Computed values

| crystal | space group | case | functional | remark | result |
|---|---|---|---|---|---|
| MgAl₃ | Cmmm | - | WC | doubtful | ⟨vF⟩ 10.17 10⁵ m/s |
| BaP₂ | P6/mmm | - | LAK | doubtful | ⟨vF⟩ 4.896 10⁵ m/s |
| CdCoO₂ | R3m | - | LDA | not the ground state | ⟨vF⟩ 1.061 10⁵ m/s; maximum spin magnetic moment on a single atom 2.426 μ_B |
| AuCu3-type LaBi₃ | - | - | TPSS | doubtful | ⟨vF⟩ 8.123 10⁵ m/s |
| AgSn₃ | Pm3̄m | - | GGA-PBEsol | - | ⟨vF⟩ 8.334 10⁵ m/s |
| Zr₃Sc | Pm3̄m | cell parameters taken from CeZr₃ | revPBE | - | ⟨vF⟩ 2.794 10⁵ m/s |
| In₂Sn | Fm3̄m | cell parameters taken from Mg₂Sn | optB86b-vdW | - | ⟨vF⟩ 9.779 10⁵ m/s |
| AuAgIn | R3m | - | TPSS | doubtful | ⟨vF⟩ 9.661 10⁵ m/s |